Calculated properties

## MnW2B2 in P4/mbm, rhenium replacing manganese, substituted fraction x = 1/6
r2SCAN meta-GGA results
remark: not the ground state
mean density of states in a window of roughly ±0.4 eV centred on E_F: 0.369 states/eV per atom
spin polarization around the Fermi energy: -7.03 %
total spin moment m_s of the cell: 11.89 μB
largest on-site spin moment: 2.485 μB